the reaction H2* → 2 H* on Ir(111) precovered with 1.2 (Cp) per nm², 1.61 nm² cell by harmonic transition-state theory on RPBE//rev-vdW-DF2 (remark: the saddle is mainly another motion than the bond's breaking) -> log10 of the forward rate constant in s⁻¹ (200 °C) 10.5, log10 of the forward rate constant in s⁻¹ (300 °C) 10.9, log10 of the forward rate constant in s⁻¹ (400 °C) 11.2, log10 of the backward rate constant in s⁻¹ (300 °C, per site at unit coverages) 6.6, log10 of the reaction probability per collision from the gas (300 °C, if the layer doesn't block it) -2.2
V_O–2H complex near the a-HfO2/a-SiO2 interface in model 2, 1.0 Å deep in a-HfO2, measured from interface 1 by DFT-r2SCAN (remark: one site in one model; a lower structure may be missing; not checked against measurements) -> passivation reaction energy (negative if exothermic) exchanging atoms with H2 molecules (Fermi level at mid-gap of amorphous HfO2) -0.41 eV
SiHI3* → SiHI2* + I* on the Mo/Si-terminated (110) surface of tetragonal MoSi2 by harmonic transition-state theory on RPBE//rev-vdW-DF2 (remark: it probably has a faster way to split; further bonds break past the saddle) -> log10 of the forward rate constant in s⁻¹ (200 °C) 9.5, log10 of the forward rate constant in s⁻¹ (300 °C) 10.0, log10 of the forward rate constant in s⁻¹ (400 °C) 10.4, log10 of the backward rate constant in s⁻¹ (300 °C, per site at unit coverages) 4.1, log10 of the reaction probability per collision from the gas (300 °C) 0.0
bare InAs(110), Cl atom (in ClMoO2; bonded to Mo) of the adsorbed product of the step MoO2Cl2 → MoO2Cl* + Cl*, coverage 0.64 per nm² by r²SCAN ΔSCF on r²SCAN+rVV10 geometries (remark: not checked against measurements; the product may have lower forms; less sure, as electrons probably drifted into a level that the hole pulls down) -> core-level Cl 2p3/2 binding-energy shift (relative to Cl bonded to Mo in gaseous MoO2Cl2) -2.40 eV, final-state (screening) part of the Cl 2p3/2 shift (relative to Cl bonded to Mo in gaseous MoO2Cl2) -2.16 eV
amorphous mixed oxide of indium, gallium and zinc in the atomic proportions 2:1:3, Ga atom (bonded to 5 O at 1.91 to 2.10 Å), quenched structure 5, no defects by r²SCAN with semicore states (remark: such values missed their lab check; a learned potential made the glass) -> quadrupole coupling C_Q of ⁷¹Ga 15.1 MHz
IrSi (Pnma), Cr migration by the vacancy mechanism, on Ir's site, paired with a vacancy of Ir, axes b < a < c by RPBE on r²SCAN geometries (remark: the same calculation in r2SCAN missed its lab check) -> activation energy of diffusion at a fixed vacancy concentration 2.71 eV
germanium (100)-(2×1) surface, dimer dangling bonds each saturated by one H, reaction Ge-H* + ZnEt2 → Ge-Et* + ZnHEt (ligand's swap with surface hydrogen), 1.28 nm² surface cell by ωB97M-V//r²SCAN+rVV10 with a CCSD(T) cluster correction (remark: not checked against measurements) -> adsorption energy before reaction (negative if bound) -0.62 eV, reaction energy (from the separated reactants to the separated products) -0.19 eV, reaction energy (from the separated reactants to the adsorbed products, before desorption) -0.71 eV, desorption energy of the gaseous product 0.52 eV
gas-phase dissociative ionization e⁻ + InCl2(SMe) → InCl2 + SMe⁺ (rearranged) + 2 e⁻ by B2GP-PLYP-D3(BJ)//ωB97X-D3(BJ) (remark: not checked against measurements) -> thermochemical threshold energy at 0 K 10.69 eV